First-principles data

GGA-PBEsol run on anatase TiO2 in I41/amd finished: electron effective mass m* = 0.57 m0; vs experiment: electron mass 1 m_e (anatase, approximate)
SCAN run on ordered GaAs0.75P0.25 in P-43m, #215 finished: cell volume per atom = 22.0 Å3/atom
r²SCAN+rVV10 run on HfSnS2Se2 in P3m1, #156, (0001) biaxial strain, ε = +3% finished: cell volume per atom = 25.2 Å3/atom
GGA-PBE run on RuCuAl4 in Cmmm, +2% biaxial strain in the (100) plane finished: electronic DOS in a window of about ±0.2 eV centered on the Fermi energy = 0.295 states/eV per atom
GGA-PBE run on TlI, sheet, in-plane εxx = εyy = +3% finished: theoretical band gap Eg = 2.87 eV
rev-vdW-DF2 run on TiMoSe4 in P-6m2, #187 finished: ρ = 6.014 g/cm³, mean distance to the closest neighbouring atom = 2.553 Å, lattice parameter along the a axis = 3.383 Å, average distance from the Se site to its 3 nearest neighbors = 2.553 Å
r²SCAN+D3(BJ)-ATM run on ordered In0.25Al0.75N in P3m1, #156, 8 GPa finished: harmonic mean of the directional hole effective masses = 0.785 m0
LDA run on CaTi2Sn2 in P4/nmm, #129 (remark: doubtful) finished: electronic DOS in a window of about ±0.2 eV centered on the Fermi energy = 1.537 states/eV per atom, spin polarisation in the vicinity of the Fermi level = 20.43 %
GGA-PBEsol run on YIn4N5 in I4/mmm finished: lowest zone-centre optic mode frequency (negative when imaginary) = 81.66 cm^-1
LDA run on ordered W0.5Mo0.5STe in P-6m2, #187 (remark: doubtful) finished: single-crystal elastic constant C44 = 24.94 GPa, isotropic Poisson ratio (VRH) = 0.288
GGA-PBEsol run on matlockite PbFCl, (100) plane strained biaxially by -3%, remaining dimensions unchanged finished: lowest zone-centre optic mode frequency (negative when imaginary) = 53.06 cm^-1, ⟨ε∞⟩ = 4.969, long-wavelength index of refraction (isotropic average) = 2.229; vs experiment: unstrained PbFCl (P4/nmm): refractive index 2.15 (single crystal, at 420 nm)
GGA-PBEsol run on CaMgC2O6 in R-3, #148, in the unit cell of CaCdC2O6 finished: lowest zone-centre optic mode frequency (negative when imaginary) = 148.3 cm^-1, ⟨ε∞⟩ = 2.725, long-wavelength index of refraction (isotropic average) = 1.651, birefringence Δn (ne − no) = -0.192; vs experiment: unstrained CaMgC2O6 (dolomite, R-3): refractive index 1.64 (orientation-averaged, visible, relative to air), size of the birefringence 0.18 (single crystal)